First-principles data

| Compound | Theory | Minimum bond length from adsorbed-species nitrogen to surface silicon [angstrom] | Minimum bond length from adsorbed-species silicon to surface molybdenum [angstrom] | d$_{min}$(Si_ads-Si_surf) [angstrom] | Length of the C–N bond in the adsorbed state [angstrom] | Length of the N–Si bond in the adsorbed state [angstrom] | Longest intra-adsorbate Si-F bond length [angstrom] |
|---|---|---|---|---|---|---|---|
| SiF2N(CH3)2 adsorbed on Si-terminated hexagonal MoSi2(10-11) | rev-vdW-DF2 | 2.01 | 2.48 | 2.75 | 1.49 | 1.92 | 1.63 |